Simulation summary

The Ti_Si–Ge_Si center in 4H-silicon carbide (Si(h) and Si(k) sites, total magnetization 0 μ_B (q = 0) and 1 μ_B (q = -1)) was studied in HISS (remark: the pair isn't bound at some charges; such values missed their lab check), where its PL band width W(0 K) for hole capture by the -1 state equals 0.44 eV.
Within HISS, Au on Si's site next to Ge on Si's site in diamond cubic Si (Fd-3m) (net spin 3 μB at charge 0 and 2 μB at charge -1, in a metastable form at charge -1) (remark: the spin is unsure; the pair isn't bound at some charges; such values missed their lab check) is found to have a free-to-bound emission linewidth at 0 K (electron capture in charge state 0) of 0.11 eV and a PL band width W(0 K) for hole capture by the -1 state of 0.13 eV.
Within HISS, W on Hf's site next to a vacancy of O in monoclinic HfO2 (P21/c) (on the O site with 4 Hf neighbours at a mean 2.20 Å, net spin 1 μB at charge +1 and 2 μB at charge 0) (remark: such values missed their lab check) is found to have a free-to-bound emission linewidth at 0 K (electron capture in charge state +1) of 0.50 eV.
The Cu_i–B_Si center in low quartz (silica) (N↑ − N↓ equivalent to 1 μB at q = +1 and 0 μB at q = 0) was studied in hybrid DFT (HSE06) (remark: such values missed their lab check), where its free-to-bound emission linewidth at 0 K (electron capture in charge state +1) equals 0.56 eV and its PL band width W(0 K) for hole capture by the 0 state equals 0.54 eV.
Interstitial Mo in α-Al2O3 (R-3c) (net spin 1 μB at charge +5 and 2 μB at charge +4) was studied in HISS (remark: the same atoms are lower as another defect; an unsure charge correction; such values missed their lab check), where its free-to-bound emission linewidth at 0 K (electron capture in charge state +5) equals 0.77 eV.
Ag_In in cubic indium(III) oxide (6-coordinate In site, mean In–O bond length 2.19 Å, spin-only moments 0 μB (charge 0) and 1 μB (charge -1)) was studied in DFT (r2SCAN) (remark: the host also self-traps holes; such values missed their lab check), where its PL band width W(0 K) for hole capture by the -1 state equals 0.42 eV.
Within DFT (r2SCAN), Nb_Ga in monoclinic gallium(III) oxide (6-coordinate Ga site, mean Ga–O bond length 2.00 Å, spin-only moments 0 μB (charge +2) and 1 μB (charge +1)) (remark: the host also self-traps holes; such values missed their lab check) is found to have a PL band width W(0 K) for hole capture by the +1 state of 0.53 eV.
Within hybrid DFT (HSE06), C on O's site in monoclinic ZrO2 (P21/c) (on the O site with 3 Zr neighbours at a mean 2.09 Å, net spin 1 μB at charge +5 and 0 μB at charge +4, in a metastable form at charge +4) (remark: it has rearranged away from the named sites; one charge is never the lowest (negative U); such values missed their lab check) is found to have a free-to-bound emission linewidth at 0 K (electron capture in charge state +5) of 0.55 eV.
The v_N–Ti_Si center in beta-silicon nitride (3-fold Si-coordinated N site, mean distance 1.74 Å, total magnetic moment 0 μB for q = -1 and 1 μB for q = -2, metastable configuration for q = -1) was studied in hybrid DFT (HSE06) (remark: such values missed their lab check), where its free-to-bound emission linewidth at 0 K (electron capture in charge state -1) equals 0.53 eV and its PL band width W(0 K) for hole capture by the -2 state equals 0.54 eV.
Ti_B in c-boron nitride (N↑ − N↓ equivalent to 0 μB at q = +1 and 1 μB at q = 0) was studied in HISS (remark: such values missed their lab check), where its free-to-bound emission linewidth at 0 K (electron capture in charge state +1) equals 0.65 eV and its PL band width W(0 K) for hole capture by the 0 state equals 0.62 eV.
P on N's site next to interstitial H in wurtzite GaN (P63mc) (net spin 1 μB at charge 0 and 0 μB at charge -1, in a metastable form at charge -1) was studied in HISS (remark: one charge is never the lowest (negative U); such values missed their lab check), where its PL band width W(0 K) for hole capture by the -1 state equals 0.48 eV.
Within DD-r2SCAN, the v_Al–Zn_Al center in wurtzite aluminum nitride (P63mc) (N↑ − N↓ equivalent to 2 μB at q = 0 and 3 μB at q = -1) (remark: the spin is unsure; may be a broken-symmetry spin state; such values missed their lab check) is found to have a PL band width W(0 K) for hole capture by the -1 state of 0.55 eV.
A vacancy of O next to a vacancy of O in HfZrO4 (Pc) (on the O site with 2 Hf + 2 Zr neighbours at a mean 2.19 Å and the O site with 2 Hf + 2 Zr neighbours at a mean 2.19 Å, net spin 0 μB at charge 0 and 1 μB at charge -1, in a metastable form at charge 0) was studied in HISS (remark: one charge is never the lowest (negative U); the host also self-traps holes; such values missed their lab check), where its PL band width W(0 K) for hole capture by the -1 state equals 0.47 eV.
N_O in hexagonal lanthana (P-3m1) (total magnetic moment 0 μB for q = +1 and 1 μB for q = 0, metastable configuration at q = 0) was studied in HISS (remark: one charge is never the lowest (negative U); the host also self-traps holes; such values missed their lab check), where its PL band width W(0 K) for hole capture by the 0 state equals 0.44 eV.